Calculated properties

We ran r2SCAN with HSE06 band edges on N on O's site in cubic La2O3 (Ia-3) (in the growth that favours it most, with chemical potentials relative to the elements of -1.03 eV for N and -4.79 eV for O) (remark: not checked against measurements) and found that its formation energy (charge +4, Fermi level at VBM) is -4.53 eV, its formation energy (charge +2, Fermi level at VBM) is -1.62 eV, its formation energy (charge +1, Fermi level at VBM) is 0.42 eV, its formation energy (charge 0, Fermi level at VBM) is 1.80 eV, its formation energy (charge -1, Fermi level at VBM) is 4.00 eV and its formation energy with the Fermi level at midgap is 1.54 eV. We ran r2SCAN+rVV10 on the reaction Nb-O + NH3 → Nb-NH2 + H-O of one molecule with one Nb-O bond in amorphous Nb2O5 (at one 1.84 Å bond picked for a low transition state, with the attacked Nb bonded to 5 O, and the leaving O to 2 Nb at an angle of 132° to the bond, in the product) (remark: a learned potential made the glass; other bonds change too) and found that its leaving-group distance d(Nb–O_lg) at the attacked Nb is 3.69 Å, its distance of the molecule's nitrogen atom from the attacked niobium atom is 2.26 Å, its interatomic distance between the reacting molecule's N and the migrating H is 2.48 Å and its O···H distance (leaving atom to transferred atom) is 0.99 Å.